Computed values

Within DFT-PBEsol, PdCoOS in R3m (remark: doubtful) is found to have an average DOS within approximately ±0.2 eV of the Fermi level of 0.427 states/eV per atom. fcc Ru was studied in RPBE, where its average DOS within approximately ±0.2 eV of the Fermi level equals 1.133 states/eV per atom and its mean Fermi velocity ⟨vF⟩ equals 6.542 10⁵ m/s. TaOsAuZn in P4mm (at 8 GPa) was studied in WC, where its average DOS within approximately ±0.2 eV of the Fermi level equals 0.656 states/eV per atom and its mean Fermi velocity ⟨vF⟩ equals 3.305 10⁵ m/s. Eu2CdZn in P4/mmm (at 1 GPa) was studied in DFT-r2SCAN (remark: doubtful), where its average DOS within approximately ±0.2 eV of the Fermi level equals 1.224 states/eV per atom, its mean Fermi velocity ⟨vF⟩ equals 2.472 10⁵ m/s and its spin polarisation in the vicinity of the Fermi level equals 59.04 %. Within DFT-PBEsol, PtRu₂ in P3̄m1 is found to have an average DOS within approximately ±0.2 eV of the Fermi level of 1.023 states/eV per atom, a mean Fermi velocity ⟨vF⟩ of 5.215 10⁵ m/s, a direction-averaged Drude plasma frequency of 8.143 eV, a Drude ħω_p (ab-plane component) of 8.956 eV, a c-axis Drude plasma frequency of 6.205 eV and a ρ0λ averaged over transport directions of 4.598 10⁻¹⁶ Ω m². Within vdW-DF-cx, Ga₄NPAs₂ in R3m is found to have an average DOS within approximately ±0.2 eV of the Fermi level of 0.070 states/eV per atom. NbP in Pnma (+2.4% equibiaxial strain in (100)) was studied in WC, where its average DOS within approximately ±0.2 eV of the Fermi level equals 0.405 states/eV per atom. Within DFT-PBEsol, BVGe₂ in R3m (remark: not the ground state) is found to have an average DOS within approximately ±0.2 eV of the Fermi level of 0.820 states/eV per atom, a mean Fermi velocity ⟨vF⟩ of 2.773 10⁵ m/s, a spin polarisation in the vicinity of the Fermi level of 22.34 % and a maximum local spin moment of 2.432 μB. Within DFT (LDA), HfV2MoN4 in P2/m (-1.6% biaxial strain in the (001) plane) is found to have an average DOS within approximately ±0.2 eV of the Fermi level of 0.361 states/eV per atom. Within DFT-PBEsol, ordered HgS₀.₂Te₀.₈ in R3m (remark: doubtful) is found to have an average DOS within approximately ±0.2 eV of the Fermi level of 0.035 states/eV per atom. FeCoS₂ in R3̄m was studied in DFT-PBEsol, where its average DOS within approximately ±0.2 eV of the Fermi level equals 0.954 states/eV per atom, its mean Fermi velocity ⟨vF⟩ equals 1.910 10⁵ m/s, its spin polarisation in the vicinity of the Fermi level equals -58.74 % and its maximum local spin moment equals 2.887 μB. Within DFT-r2SCAN, NiAs-type CrSb in P63/mmc is found to have an average DOS within approximately ±0.2 eV of the Fermi level of 0.462 states/eV per atom, a mean Fermi velocity ⟨vF⟩ of 4.674 10⁵ m/s, a spin polarisation in the vicinity of the Fermi level of 74.73 % and a maximum local spin moment of 3.378 μB. When it is measured, the ordered moment is 2.7 μB (hexagonal, for Cr, neutron diffraction). Within DFT-PBE, VZr2N3 in I4/mmm is found to have an average DOS within approximately ±0.2 eV of the Fermi level of 0.511 states/eV per atom, a spin polarisation in the vicinity of the Fermi level of 32.91 %, a maximum local spin moment of 1.474 μB, a direction-averaged Drude plasma frequency of 5.631 eV, a Drude ħω_p (ab-plane component) of 6.470 eV and a c-axis Drude plasma frequency of 3.378 eV. Within DFT-PBE, NiSi2 in Fm-3m is found to have an average DOS within approximately ±0.2 eV of the Fermi level of 0.298 states/eV per atom and a mean Fermi velocity ⟨vF⟩ of 6.977 10⁵ m/s. Within DFT (LDA), ordered NbAs₀.₂₅P₀.₇₅ in C2 (sheared by +1.5% between the [001] and [010] axes) (remark: doubtful) is found to have an average DOS within approximately ±0.2 eV of the Fermi level of 0.113 states/eV per atom. HfZrNbN₃ in Imm2 (+1.5% equibiaxial strain in (100)) was studied in revPBE, where its average DOS within approximately ±0.2 eV of the Fermi level equals 0.357 states/eV per atom, its E(ε) − E(0) equals 8.241 meV/atom and its average in-plane stress (tensile positive) equals 7.054 GPa.